compound & symmetry & system & theory & remark & result \\
\hline
amorphous InZnO_x (In/Zn = 1/2) & - & Zn atom (bonded to 4 O; 3.68 Å from the defect) at an O vacancy holding two H (charge 0; as two H on metals; the missing O was bonded to 2 In and 1 Zn; nearest metals Zn at 1.8 Å, In at 1.9 Å, In at 2.4 Å, In at 3.1 Å and Zn at 3.6 Å) & r2SCAN & not checked against measurements; a learned potential made the glass; with the core hole its sign may differ & Zn 1s binding energy shift without final-state effects, relative to the Zn average in the defect-free film 0.08 eV; initial-state ΔBE(Zn 1s) vs. the same atom without the defect 0.00 eV \\
clean (100)-oriented TiN surface & - & surface N atom (bonded to 5 Ti, and to Si of the adsorbate; level with the adsorbate-free surface's top heavy atom) beside intact adsorbed SiH3(NMe2), coverage 0.86 per nm² & PBEsol ΔSCF on r2SCAN+rVV10 geometries & its lab check passed, but had no case like this & N 1s core-level binding energy (CLBE, Fermi-level reference, aligned to one measured peak) 397.60 eV; nitrogen 1s core-electron binding energy shift (ΔCEBE) from the same level in the substrate 0.17 eV \\
amorphous phase of Si$_4$O$_5$N$_2$ & - & reaction Si-N + HBr → Si-Br + H-N of one molecule with one Si-N bond, mean over 3 typical bonds & r2SCAN+rVV10 & this method missed its lab check on reaction energies; a learned potential made the glass; many such bonds gave no path; at some sites the attacked bond doesn't fully break & energy change on reaction, starting from the free gas and the gas-free glass (negative when favoured) 1.26 eV \\
amorphous SiO$_2$ surface carrying 4.1 × 10¹⁴ OH/cm² & - & band of the bend of OH bonded to Si (the higher in wavenumber of 2 such; one mode per cell) at the reacting site after the step O-H* + O-Hf(OH)3* → (O)2Hf(OH)2* + H2O (earlier: HfCl4 binds at O-H and loses Cl as HCl, then H2O replaces the grafted group's Cl with OH, releasing HCl (three times)), 1.5 nm² cell & r2SCAN+rVV10 & not checked against measurements; one small patch, and a learned potential made the glass; the product may have lower forms & absolute IR intensity A per cell (E-field perpendicular to the surface) 6.1 km/mol \\
amorphous InGaO_x (In/Ga = 1/5) & - & Ga atom (neighbours O at 1.87, 1.87 and 1.89 Å; nearest metal In at 2.95 Å; 1.66 Å from the defect) with the most spin in its sphere at an O vacancy holding one H (charge 0; as H on metal; the missing O was bonded to 1 In and 2 Ga; nearest metals Ga at 1.7 Å, In at 1.9 Å, Ga at 2.3 Å, Ga at 3.3 Å and In at 3.4 Å) & HSE06 on r2SCAN geometries & a learned potential made the glass; this form is never the stable one in HSE06 & s-orbital spin population in the atom's PAW sphere 0.153 electrons; p-projected spin density integrated over the atomic PAW sphere 0.109 electrons; d contribution to the atomic spin moment inside the PAW sphere 0.010 electrons \\
the reaction Si3H8* → SiH3SiH2SiH2* + H* on Co/Si-terminated CoSi(100) precovered with 2.6 acac per nm² & - & 1.56 nm² cell, acac: acetylacetonate & RPBE//rev-vdW-DF2 & the clean surface's cell may differ in width; the clean surface's value is doubtful; the top lies below the separated reactants or products & transition-state energy relative to that on the clean surface, both referenced to the gas phase 1.63 eV \\
InGaZnO$_4$ (amorphous) & - & H atom (neighbours Ga at 1.66 Å (which has 4 O), Zn at 1.77 Å (4 O); nearest O at 2.43 and 2.48 Å) at an O vacancy holding one H (charge -1; as H on metal; the missing O was bonded to 2 In and 1 Zn; nearest metals In at 1.8 Å, In at 1.9 Å, Zn at 2.2 Å, Ga at 2.8 Å and Ga at 3.0 Å) & LAK on r2SCAN geometries & such values missed their lab check, which had only other elements; a learned potential made the glass; the structure isn't a minimum in HSE06; it may ionize in a larger cell; metals trap two of the electrons, and in HSE06 such forms are almost never as stable as charge +1 & ²H quadrupolar coupling constant (C_Q) 0.064 MHz; EFG tensor asymmetry 0.28 \\
cubic In$_2$O$_3$ & - & Mg$_\text{In}$-Al$_\text{In}$ associate, charge 0, spin 1/2, on the In site with 6 O at a mean 2.18 Å and the In site with 6 O at a mean 2.19 Å, about C1 symmetry, nucleus: Mg with 5 O at 2.01 to 2.28 Å, part of the defect, 2.6 Å from the atom with the most spin & r2SCAN on HSE06 geometries & a lower, rearranged state exists; the isotropic part lacks core polarization & ²⁵Mg Fermi contact term a$_{iso}$ 2.96 MHz; anisotropic ²⁵Mg hyperfine coupling constant b (A∥ = a + 2b) -0.11 MHz \\
reaction Ta(NH3)(Cp)* → Ta(NH2)(Cp)* + H* on N-terminated ε-TaN(10-11) & - & - & rev-vdW-DF2 & this method puts whole depositions too far uphill & Δ$_r$E for separately adsorbed species -1.41 eV \\
m-ZrO$_2$ (-111) slab in vacuum (P21/c, 6 cation layers) & - & bare, doped with 1 Al for Zr and 1 F for O per 44 Å² cell, dopants in the second cation layer & r2SCAN+rVV10 & this method missed its lab check & energy of segregation from the centre of the film (negative if exothermic) -0.236 eV per Al \\
cubic Y$_2$O$_3$ & Ia-3, cubic & Al$_\text{Y}$ center, charge +2, spin 1, on the Y site with 6 O at a mean 2.28 Å, about C2 symmetry, nucleus: Y with 6 O at 2.22 to 2.48 Å, 2.34 Å from the atom with the most spin, mean of 2 alike & PBEsol on HSE06 geometries & the isotropic part lacks core polarization & ⁸⁹Y isotropic hyperfine coupling constant 2.10 MHz; ⁸⁹Y uniaxial hyperfine constant (A∥ − a$_{iso}$)/2 0.10 MHz \\
clean Si0.5Ge0.5(001)-2×1, strained to the lattice of Si (−2.0%) & - & reaction AsH3(g) → AsH2* + H* (dissociative adsorption; AsH2 goes to the Si atom and H to the Ge atom) at the two atoms of one dimer (bare Si and bare Ge), 2.36 nm² cell & r2SCAN+rVV10 & not checked against measurements; one random arrangement of the alloy & adsorption energy of the reactant before it reacts (negative values mean binding) -0.98 eV; E$_{rxn}$ (product vs. separated reactants) -1.99 eV \\